Calculated properties

ordered Sc2Sn0.5Ge0.5O2 in Cmmm by r2SCAN => average nearest-neighbor distance around Ge (CN = 20) 3.546 angstrom